First-principles data

With r²SCAN, we obtain for diffusion of the interstitial H along the coincidence interface of NiAl(110) with O-terminated α-quartz SiO2(0001) (15:8 surface unit cells, twist angle 30°, in-plane strain in SiO₂ of 2.9% and 0.8%) (remark: this method missed its lab check; an idealized interface; some host atoms leave their sites in the lowest form) a defect formation energy at the boundary minus that of the same defect in bulk NiAl of -1.53 eV. With HSE, we obtain for a Si dopant on a Hf site adjacent to a Cu interstitial (Si_Hf–Cuᵢ) in monoclinic hafnia (P2₁/c) (charge +2, spin 1/2, about C1 symmetry, nucleus: O with 1 Si at 1.84 Å, 1 Cu at 1.91 Å and 2 Hf at 2.40 to 2.42 Å, 1.91 Å from the atom with the most spin) a Fermi contact hyperfine coupling a_iso of ¹⁷O of -31.4 MHz, an anisotropic part b of the ¹⁷O hyperfine interaction (A∥ = a_iso + 2b) of -17.7 MHz, an oxygen-17 quadrupole coupling constant (QCC) of 4.99 MHz, an electric field gradient asymmetry parameter of 0.71, a spin-up minus spin-down electron count in the atom's Voronoi cell of 0.094 electrons and a PAW-sphere s spin population of the atom of 0.004 electrons. Calculations on a regular C-C bond with added N near the SiO₂/4H-SiC interface (polar faces, model 4) (1.1 Å into the 4H-SiC from its (0001) silicon-face interface with SiO₂ (interface 1)) with HSE (remark: one site in one model; the passivant doesn't stay bonded at the defect; the defect moves or rebonds away from this site; includes a wider rearrangement of the stack; not checked against measurements) yield a ΔE_rxn of passivation by atom exchange with molecular N₂ (< 0 if exothermic, mid-gap Fermi level in 4H-SiC) of 1.35 eV and a reaction energy for defect + NH₃ → passivated defect + 3/2 H₂ (negative if exothermic), Fermi level at midgap of 4H-SiC of 2.46 eV. With PBEsol ΔSCF on r2SCAN+rVV10 geometries, we obtain for a surface W atom (bonded to O and 10 W, and to N of the adsorbate; 1.1 Å below the adsorbate-free surface's top heavy atom) beside the adsorbed product of the step NH3 → NH2* + H* (NH3 dissociates at a bond to H) on W(110), with half a layer of O in threefold hollows (2×1) (coverage 0.88 per nm²) (remark: its lab check passed, but had no case like this; the product may have lower forms) a BE(W 4f7/2) relative to the Fermi edge with single-line experimental calibration of 31.66 eV and a W 4f7/2 core-level shift with respect to the substrate line of 0.27 eV. With LAK on r2SCAN geometries, we obtain for an O atom (bonded to 3 Ga; 3.25 Å from the defect) at an O vacancy holding one H (charge -1; as H on metal; the missing O was bonded to 3 Ga; nearest metals Ga at 1.5 Å, Ga at 1.5 Å, Ga at 1.8 Å, Ga at 3.3 Å and Ga at 3.5 Å) in amorphous Ga-Zn oxide (Ga:Zn = 5:1) (remark: such values missed their lab check; a learned potential made the glass; metals trap two of the electrons) a C_Q(¹⁷O) of 6.07 MHz. Calculations on an O atom (bonded to 2 Si at 1.58 to 1.69 Å with an angle of 123°; 2.4 Å from the defect's centre; 6.1 Å into the amorphous SiO2 from the interface) at an O vacancy (charge +2; 4.9 Å into the amorphous SiO2 from the interface) in a stack of monoclinic HfO2(001) on amorphous SiO2 with HSE (remark: one small model of the interface) yield an IAO partial charge on O in the ground state of -0.87 e. Calculations on the band of the O-H stretch of weakly hydrogen-bonded OH bonded to La and Si (mixed with the O-H stretch of weakly hydrogen-bonded OH bonded to Si; one mode per cell) at the reacting site after the step La-O-H* + Hf(NMe2)4 → La-O-Hf(NMe2)3* + HNMe2 (earlier: LaCp3 binds at O-H and loses Cp as CpH, then H2O replaces the grafted group's Cp with OH, releasing CpH (twice)) on hydroxylated (101) face of α-cristobalite SiO₂ with 4.9 OH nm⁻² present as single silanols (1.6 nm² per periodic cell) with rev-vdW-DF2 (remark: such values missed their lab check in r2SCAN+rVV10; other bonds also changed, which the equation doesn't show; the product may have lower forms) yield a wave number (harmonic) of 3522 cm⁻¹. Calculations on SiI₃OC(CH₃)(CHC(CH₃)(O))(ads) → acac(ads) + SiI₃(ads) on CoSi₂(110) (Co/Si-terminated) (acac: acetylacetonate) with r2SCAN+rVV10//rev-vdW-DF2 (remark: the same calculation in rev-vdW-DF2 missed its lab check; a lower path, on which other bonds change too, may exist) yield a saddle-point energy with respect to the gaseous reactant of -1.77 eV. With B3LYP-D4/C-PCM, we obtain for the first intermediate of W–O bond scission in WO₂(OH)-OWO₂OH (WO₃ cluster model) by HF in water (3 further explicit waters, etchant at 1 mol/L, a path on which the metal first binds the new group; at this point: with the bond whole and a new group other than water on the metal) a tungsten–oxygen separation along the bond to the leaving group of 1.896 Å, a W–F bond distance (new bond) of 1.936 Å and a new bond–leaving group bond angle of 151 °. With GGA-PBEsol, we obtain for AlN with 6.25% cation-site Si doping compensated by 2.08% cation-site vacancies in the layered-hexagonal (h-BN-type) phase, layers held planar (Al₄₄Si₃N₄₈ SQS supercell, one configuration, coherent with wurtzite (0001) at -2% biaxial strain) (remark: not checked against measurements) a total energy relative to the wurtzite-structure film of 518.9 meV per formula unit. With optB88-vdW on rev-vdW-DF2 geometries, we obtain for an ordered monolayer of the amine C12H27N (R-NH2 → RNH2*, R = dodecyl) on bare m-ZrO₂(001) surface (3.73 molecules/nm², 1 per cell) (remark: not checked against measurements; the surface may rebuild to a lower form) a SAM formation energy per molecule vs the unfunctionalized surface and gas-phase precursor (negative if exothermic) of -2.84 eV. Calculations on a C dopant on an O site adjacent to a La dopant on an Al site (C_O–La_Al) in α-aluminum oxide (R3̄c) (charge -1, spin 1/2, about C1 symmetry, nucleus: C with 3 Al at 1.89 to 1.96 Å and 1 La at 2.32 Å, part of the defect and with the most spin) with HSE yield a ¹³C hyperfine tensor eigenvalue with the smallest absolute value of -23.8 MHz, a principal ¹³C hyperfine coupling constant of intermediate magnitude of -24.1 MHz, a largest-magnitude principal value of the ¹³C hyperfine tensor of 171 MHz and a core-polarization contribution to the ¹³C isotropic hyperfine coupling constant of -73.3 MHz. With r²SCAN, we obtain for an O atom (bonded to 2 Ga and 2 Zn at 1.91 to 2.13 Å) in amorphous gallium-zinc oxide (1:1 Ga:Zn) (quenched sample no. 8, free of defects) (remark: such values missed their lab check; a learned potential made the glass) a C_Q(¹⁷O) of -3.45 MHz and a quadrupolar asymmetry parameter η_Q of 0.62. With r²SCAN, we obtain for Pt in solid solution in ruthenium monosilicide (Pm3̄m) (chemical potentials bounded by the elemental phases or spontaneous vacancy formation, competing compounds not considered) (remark: this method missed its lab check; this route is in doubt) a Q (V_Si mechanism, equilibrium, Ru-rich, from the most stable site) of 4.19 eV and an equilibrium E_a for Si-vacancy-assisted diffusion from the ground-state site, Si-rich of 5.00 eV. Calculations on a Cl atom (bonded to Al) of intact adsorbed AlMeCl2 on Ir(111), with a quarter layer of O in fcc hollows (2×2) (coverage 0.98 per nm²) with PBEsol ΔSCF on r2SCAN+rVV10 geometries (remark: its lab check passed, but had no case like this; at best metastable, as a reacted form is lower) yield a BE(Cl 2p3/2) relative to the Fermi edge with single-line experimental calibration of 198.06 eV. With HSE06 on r2SCAN geometries, we obtain for an O atom (bonded to 1 In, 1 Ga and 1 Zn; 3.18 Å from the defect) at an O vacancy with one H 4.2 Å away (charge -1; as H on metal; the missing O was bonded to 2 In, 1 Ga and 1 Zn; the metals nearest to the vacant site are In at 1.6 Å, In at 2.0 Å, Zn at 2.2 Å, Ga at 3.3 Å and Ga at 3.4 Å) in am-InGaZnO₄ (remark: such values missed their lab check; a learned potential made the glass; metals trap two of the electrons, and in HSE06 such forms are almost never as stable as charge +1) a C_Q(¹⁷O) of 5.95 MHz. Calculations on the reaction C3H7* → H* + C3H6(g) (β-hydride elimination; the group's β H atom goes to the Si atom that bore the alkyl) at the two atoms of one dimer (Si-C3H7 and Si-H) on otherwise H-covered Si(001)-2×1 (2.36 nm² cell) with transition-state theory on RPBE//r2SCAN+rVV10 (remark: not checked against measurements) yield a log10 of the first-order rate constant for barrier crossing in 1/s at 400 °C of -9.1, a log10 of the first-order rate constant for barrier crossing in 1/s at 600 °C of -3.8, a log10 of the first-order rate constant for barrier crossing in 1/s at 800 °C of -0.5 and a log10 of the first-order rate constant for barrier crossing in 1/s at 1000 °C of 1.8. With r2SCAN ΔSCF on HSE06 geometries, we obtain for a Zn atom (bonded to 3 O at 1.95 to 2.00 Å; 2.2 Å from the defect's centre; 1.5 Å into the amorphous InGaZn4O7 from the interface) at an O vacancy with added 2 H (charge +4; 0.5 Å into the amorphous InGaZn4O7 from the interface) in a stack of non-crystalline HfO₂ layer over a non-crystalline InGaZn₄O₇ underlayer (remark: atoms' shifts narrowly missed their lab check; one small model of the interface; includes a wider rearrangement of the stack; an unsure alignment; atoms move off their sites; the passivant doesn't stay bonded at the defect; the defect has rebonded away from its first site) a Zn 2p BE shift vs. the same atom without the defect of 0.78 eV. Calculations on the reaction Sr-O + NH3 → Sr-NH2 + H-O of one molecule with one Sr-O bond in SrTiO₃ in non-crystalline form (for cleavage of one typical Sr–O bond of length 2.5 Å, Sr center bound to 8 O, departing O bound to 1 Ti and 3 Sr, angles at O of 94°, 106° and 114° to the bond) with transition-state theory on r2SCAN+rVV10 (remark: not checked against measurements; a learned potential made the glass; other bonds change too; the search is unsure in glasses with a metal; no tunnelling or back reaction) yield a log10(k/s⁻¹) at 400 °C, with the molecule already next to the bond of 8.1, a log₁₀ k_eff (effective rate per bond in s⁻¹, equilibrium with 1 bar gas, 400 °C) of -6.5, a log10(k/s⁻¹) at 900 °C, with the molecule already next to the bond of 10.6 and a log₁₀ k_eff (effective rate per bond in s⁻¹, equilibrium with 1 bar gas, 900 °C) of -1.3. Calculations on V_O near the SiO₂/Al₀.₂₅Ga₀.₇₅N interface on the polar faces of Al₀.₂₅Ga₀.₇₅N (2.7 Å into amorphous SiO₂ from interface 2 (N face, (0001̄), of Al₀.₂₅Ga₀.₇₅N), site bonded to 2 Si) with TASK (remark: one site in one model; one charge is only metastable; includes a wider rearrangement of the stack; not converged with the cell's size; the same calculation in HSE06 missed its lab check) yield an E(+2/+1) − E_V, with E_V of Al₀.₂₅Ga₀.₇₅N of 3.90 eV. With rev-vdW-DF2, we obtain for the reaction Al(iPr-amd)Cl2* → Al(iPr-amd)Cl* + Cl* on Al-terminated NiAl(100) (iPr-amd: N,N'-diisopropylacetamidinate) (remark: this method missed its lab check) a transition-state energy relative to the adsorbed reactant of 0.36 eV and a saddle-point energy with respect to the gaseous reactant of -2.27 eV. With binary-encounter-Bethe (BEB) theory on G0W0 levels//ωB97X-D3(BJ), we obtain for gaseous SbMe2(SMe) (name: (methanethiolato)dimethylantimony) (remark: not checked against measurements) a total electron-impact ionization cross section Q_ion(10 eV) of 0.626 Å², a total electron-impact ionization cross section Q_ion(12 eV) of 1.94 Å², a total electron-impact ionization cross section Q_ion(15 eV) of 4.37 Å², a total electron-impact ionization cross section Q_ion(20 eV) of 8.99 Å², a total electron-impact ionization cross section Q_ion(30 eV) of 14.9 Å² and a total electron-impact ionization cross section Q_ion(50 eV) of 18.9 Å². With HSE06 on r2SCAN geometries, we obtain for an O atom (bonded to 1 In and 2 Ga at 1.78 to 2.15 Å) in amorphous InGaZnO_x (In/Ga/Zn molar ratio 1/4/1) (quenched sample no. 4, free of defects) (remark: such values missed their lab check; a learned potential made the glass) a C_Q(¹⁷O) of 5.40 MHz. With rev-vdW-DF2//r2SCAN+rVV10, we obtain for the etch step *GeCl2 + HCl(g) → *GeCl2-Cl + H (on 1 O) (HCl splitting its H-Cl bond; once the site has reacted with 2 HCl) on bare (110) surface of rutile GeO₂ (A_cell = 1.07 nm²) (remark: not checked against measurements; other bonds change too; sensitive to the slab's thickness) a reverse barrier of 1.19 eV. With PBEsol on rescaled r2SCAN geometries, we obtain for a freestanding (110) thin film (t = 1.17 nm) of niobium (Im3̄m) (slab of 5 atomic layers, ordered N adlayer (6.4 atoms/nm²) on the top surface) (remark: functionals differ widely on its moments) a density of states at the Fermi energy per conductor atom of 1.19 states/(eV atom). With r2SCAN+rVV10//rev-vdW-DF2, we obtain for the reaction cod* + O* → cyclo[CCH2CH2CHCHCH2CH2CH]* + OH* on Rh(100) (cod: 1,5-cyclooctadiene) (remark: the same calculation in rev-vdW-DF2 missed its lab check) an E_TS − E_IS, with the reactants adsorbed separately as the initial state of 0.95 eV. Calculations on vacancy-mediated migration of Zr in molybdenum monocarbide (P6̄m2) (substituting for Mo, as a complex with a vacant Mo site) with optB86b-vdW on r2SCAN geometries (remark: not checked against measurements) yield a solute–vacancy binding energy (positive = attractive) of 0.47 eV. With PBEsol on HSE06 geometries, we obtain for Ti on Al's site next to interstitial H in wurtzite AlN (P63mc) (charge -2, spin 1, about Cs symmetry, nucleus: Al with 4 N at 1.83 to 1.91 Å, 3.23 Å from the atom with the most spin, mean of 2 alike) (remark: the isotropic part lacks core polarization) an a_iso(²⁷Al) of 4.05 MHz and an axial part b of the aluminum-27 hyperfine interaction (A∥ = A_iso + 2b) of 0.49 MHz. With HSE06 on r2SCAN geometries, we obtain for an In atom (bonded to 5 O; 3.79 Å from the defect) at interstitial H (charge -1; as a hydroxyl; nearest metals Zn at 2.4 Å, Zn at 2.6 Å, Zn at 2.7 Å, Zn at 2.9 Å and Zn at 3.0 Å) in amorphous In-Zn oxide (In:Zn = 1:5) (remark: such values missed their lab check, which had only other elements; a learned potential made the glass; it may ionize in a larger cell; metals trap two of the electrons, and in HSE06 such forms are almost never as stable as charge +1) a ¹¹⁵In C_Q of 270 MHz. With r2SCAN+rVV10, we obtain for a shorted capacitor of wurtzite Al0.86B0.14N (0001) between MoSi2(110) electrodes (8 cation planes thick, ordered alloy with zigzag chains of the rarer cation, tetragonal MoSi2 strained to fit the film, abrupt single-domain model, at the interface that the polarization points toward) (remark: not checked against measurements; an electrode reconstructed) an Al(film)–Mo(electrode) contacts per unit interface area of 10.8 per nm², a closest Al(film)···Mo(electrode) contact of 2.62 Å and an interatomic distance averaged over Al(film)···Mo(electrode) contacts of 2.89 Å. With r²SCAN, we obtain for a B dopant on a P site (B_P) in InAl₃P₄ (P4̄3m) (ordered phase of the alloy) (remark: this charge state isn't settled) a nearest-neighbour distance d_NN of B (neighbour: Al), charge 0 of 2.17 Å and an off-centre displacement of the B atom at charge 0 of 0.07 Å. Calculations on a near-interface O vacancy with incorporated F in the HfO₂/Si(001) stack (2.7 Å into amorphous HfO₂ from interface 1, the upper Si(001) face against HfO₂) with r²SCAN (remark: one site in one model; a nearby site is lower; a lower state of another sort isn't counted; a lower structure may be missing; not checked against measurements) yield a passivation energy relative to F₂ molecules (negative if exothermic) with the Fermi level at Si midgap of -5.27 eV and a ΔE_pass (from HF, 1/2 H₂ released, E_F at Si midgap, negative if exothermic) of -2.45 eV.